DFT results

We ran hybrid DFT (HSE06) on Nb at Hf's lattice site in an m-HfO2(010) stack between TiN(001) electrodes, excess O 7.5 nm⁻² (3.0 Å from the outer electrode plane, interface 1, nearest neighbours 7 O, 9.4×10¹³ per cm²) (remark: one site in one model; a hybrid's energy for a metal is a doubtful reference; not checked against measurements) and found that its formation energy at the electrode's Fermi level (against bcc Nb and hcp Hf) is 2.31 eV.
We ran LAK on the Al_N substitution in the TiN(001)/amorphous Ta2O5/TiN(001) sandwich containing 5.2 extra O per nm² (1.5 Å from the outer electrode plane, interface 1, nearest neighbours 5 Ti, 8.6×10¹³ per cm²) (remark: one site in one model; the defect moves or rebonds away from this site; includes a wider rearrangement of the stack; not checked against measurements) and found that its formation energy at the electrode's Fermi level (against fcc Al and N2 molecules) is 2.49 eV.
When Mg-for-Hf substitution in the amorphous HfO2 layer of an Ru(0001)-electrode stack (interface 1, 2.9 Å from the electrode's outermost plane, site bonded to 5 O and 3 Ru, 10.5×10¹³ /cm²) is calculated with DFT (PBEsol) (remark: one site in one model; includes a wider rearrangement of the stack; not checked against measurements), the formation energy (E_F = electrode Fermi level, μ_Mg and μ_Hf from hcp Mg and hcp Hf) is 2.11 eV.
When Sr replacing Al in the Mo(110) / a-Al2O3 / Mo(110) stack with 6.2 O atoms per nm² in excess (2.4 Å from the outer electrode plane, interface 1, nearest neighbours 5 O, 8.9×10¹³ per cm²) is calculated with DFT (PBEsol) (remark: one site in one model; not checked against measurements), the formation energy at the electrode's Fermi level (against fcc Sr and fcc Al) is 1.31 eV.
We ran DFT (r2SCAN) on H on O's site in a stack of amorphous Al2O3 between TiN(001) electrodes with 5.2 more O per nm² (interface 1, a-Al2O3 side, 8.8 Å from the electrode's surface plane, site bonded to 3 Al, 8.6×10¹³ /cm²) (remark: one site in one model; includes another atom's leaving its site; includes a wider rearrangement of the stack; a lone defect's would differ; not checked against measurements) and found that its E_f at the electrode's E_F (H2 and O2 molecule references) is 4.07 eV.
When Hf-site Ge in O-enriched Mo(110)/m-HfO2(010)/Mo(110) (+5.6 O/nm²) (2.8 Å from the outer electrode plane, interface 1, nearest neighbours 7 O, 9.4×10¹³ per cm²) is calculated with LAK (remark: one site in one model; includes another atom's leaving its site; not checked against measurements), the formation energy ΔE_form at μ_e = electrode Fermi energy (reference phases: Ge and HCP Hf) is 5.89 eV.
We ran LAK on La substituting for Hf in a stack of a-HfO2 and a-SiO2 between TiN(001) electrodes, with 1.7 extra O per nm² (5.9 Å from the electrode's outer plane at interface 1 (with the amorphous HfO2), in the amorphous HfO2, at a site bonded to 7 O, 8.6×10¹³ per cm²) (remark: one site in one model; includes another atom's leaving its site; includes a wider rearrangement of the stack; not checked against measurements) and found that its formation energy at the electrode Fermi level, referenced to dhcp La and hcp Hf is -1.29 eV.
When H on O's site in a stack of amorphous ZrO2 between TiN(001) electrodes with 5.2 more O per nm² (1.9 Å from the electrode's outer plane at interface 1, at a site bonded to 1 Ti + 2 Zr, 8.6×10¹³ per cm²) is calculated with DFT (r2SCAN) (remark: one site in one model; includes a wider rearrangement of the stack; not checked against measurements), the E_f at the electrode's E_F (H2 and O2 molecule references) is 4.49 eV.